Simulation summary

hexagonal NiS, (10-10) surface plane, 6.0 Å film by GGA-PBE (remark: doubtful) -> density of electronic states g(E) within roughly 0.2 eV on either side of the Fermi level 0.606 states/eV per atom
LaRu2P2 (I4/mmm, No. 139), (101) surface plane, 7.6 Å film by PW91 (remark: doubtful: the cells may differ in a second way, such as a distortion that only some of them made, so their differences needn't come from the stated change) -> workfunction 4.75 eV
alpha-WSi2 by GGA-PBE (remark: doubtful: it includes the strain energy of another functional's geometry) -> formation energy -0.33 eV per atom; vs measured: formation enthalpy -91.8 kJ/mol
Ta2AsP (Imm2), neutral Ta interstitial, 36-atom cell by GGA-PBE -> density of electronic states g(E) within roughly 0.4 eV on either side of the Fermi level 0.305 states/eV per atom
ZrSn3S8 (R-3m, No. 166) by HSE06@PBE -> calculated largest spacing between adjacent energy levels near the Fermi level 1.521 eV, calculated gap between the highest occupied and lowest unoccupied levels 1.521 eV
Sn2Pt2S4Te3Se, ultrathin sheet by HSEsol (remark: doubtful: it includes the strain energy of another functional's geometry) -> alloy formation energy referenced to the corresponding SnPtS2Se2 and SnPtS2Te2 sheets 5.883 meV/atom
Al4GeO8 (C2/m, No. 12), (001) surface plane, 15.2 Å film by rigid-ion Morse (force field) -> surface energy γ 2.41 J/m²
Ge2N2O (Cmc2_1, No. 36), (110) surface plane, 4.9 Å film by r²SCAN -> E_vac − E_CBM 4.45 eV